{"compound": "Ru", "space_group": "Fm-3m", "system": "(111) surface, 11.0 Å film", "method": "PET-OMAD-S (machine-learned potential)", "surface energy [J/m²]": 2.5}
{"compound": "CrB-type calcium monosilicide", "system": "(001) slab, film thickness 3.9 Å", "method": "PET-OMat-S (machine-learned potential)", "surface energy [J/m²]": 0.8}
{"compound": "InGa3P4", "space_group": "P3m1", "system": "(11-20) slab, film thickness 9.9 Å", "method": "SevenNet-0 (machine-learned potential)", "surface energy [J/m²]": 0.6}
{"compound": "KNbS2", "space_group": "P63/mmc", "system": "(11-20) surface, 8.5 Å film", "method": "MACE-MPA-0 (machine-learned potential)", "surface energy [J/m²]": 0.7}
{"compound": "NbWSi4", "space_group": "C2/m", "system": "(100) slab, film thickness 16.1 Å", "method": "GGA-PBE", "surface energy [J/m²]": 2.1}
{"compound": "Co2PtNiAl4", "space_group": "P4/mmm", "system": "(110) surface, 6.0 Å film", "method": "PET-OMat-S (machine-learned potential)", "surface energy [J/m²]": 1.7}
{"compound": "rutile VO2", "space_group": "P42/mnm", "system": "(001) surface, 7.0 Å film", "method": "GGA-PBE", "remark": "doubtful: it includes the strain energy of another functional's geometry", "surface energy [J/m²]": 1.2}
{"compound": "HT-lithium cobaltate", "system": "(11-20) slab, film thickness 4.2 Å", "method": "LAK", "remark": "doubtful: it includes the strain energy of another functional's geometry", "surface energy [J/m²]": 2.9}
{"compound": "o-hafnium dioxide", "space_group": "Pca2_1", "system": "(100) slab, film thickness 10.4 Å", "method": "GGA-PBE", "remark": "doubtful: it includes the strain energy of another functional's geometry", "surface energy [J/m²]": 1.2}
{"compound": "WGe2", "space_group": "I4/mmm", "system": "(001) surface, 16.6 Å film", "method": "MS2", "remark": "doubtful: it includes the strain energy of another functional's geometry", "surface energy [J/m²]": 2.0}
{"compound": "KLaTi2O6", "space_group": "I-42m", "system": "(100) slab, film thickness 5.5 Å", "method": "r2SCAN+rVV10", "surface energy [J/m²]": 1.1}
{"compound": "Al3Ni", "space_group": "Pm-3m", "system": "(111) surface, 8.9 Å film", "method": "MACE-MPA-0 (machine-learned potential)", "surface energy [J/m²]": 0.7}
{"compound": "nickel monosilicide (NiSi)", "space_group": "Pmmn", "system": "(010) slab, film thickness 9.8 Å", "method": "GGA-PBEsol", "surface energy [J/m²]": 1.9}
{"compound": "SiO2", "space_group": "I41/amd", "system": "(100) surface, 7.1 Å film", "expt.": "SiO2 (amorphous, fused silica): mean surface energy 0.3 J/m² (approximate, solid-vapour)", "method": "GGA-PBE", "surface energy [J/m²]": 1.1}
{"compound": "CuZnSe2", "space_group": "R3m", "system": "(11-20) slab, film thickness 5.9 Å", "method": "GGA-PBE", "surface energy [J/m²]": 0.4}
{"compound": "iron monoantimonide (FeSb)", "space_group": "P6_3/mmc", "system": "(10-10) slab, film thickness 6.8 Å", "method": "GGA-PBEsol", "surface energy [J/m²]": 1.4}
{"compound": "PdNiGe", "space_group": "P4/nmm", "system": "(001) slab, film thickness 18.6 Å", "method": "GGA-PBEsol", "surface energy [J/m²]": 1.3}
{"compound": "EuGe2-type CaSi2", "space_group": "P-3m1", "system": "(11-20) surface, 11.6 Å film", "method": "MACE-MPA-0 (machine-learned potential)", "surface energy [J/m²]": 0.8}
{"compound": "CoP", "space_group": "Pnma", "system": "(100) surface, 10.0 Å film", "method": "GGA-PBEsol", "surface energy [J/m²]": 2.3}
{"compound": "w-BN", "space_group": "P63mc", "system": "(11-20) surface, 12.8 Å film", "method": "GGA-PBE", "surface energy [J/m²]": 2.2}
{"compound": "zirconium dodecaboride (ZrB12)", "space_group": "Fm-3m", "system": "(001) slab, film thickness 7.4 Å", "method": "MACE-MPA-0 (machine-learned potential)", "surface energy [J/m²]": 3.1}
{"compound": "fcc aluminium", "system": "(001) slab, film thickness 22.2 Å", "expt.": "Al (Fm-3m): mean surface energy 1.1 J/m² (300 K, approximate)", "method": "GGA-PBE", "surface energy [J/m²]": 1.0}
{"compound": "rutile MoO2", "space_group": "P42/mnm", "system": "(100) surface, 7.0 Å film", "method": "DFT-LDA", "remark": "doubtful: it includes the strain energy of another functional's geometry", "surface energy [J/m²]": 1.6}
{"compound": "trigonal barium silicide", "space_group": "P-3m1", "system": "(11-20) slab, film thickness 6.1 Å", "method": "r²SCAN", "surface energy [J/m²]": 0.6}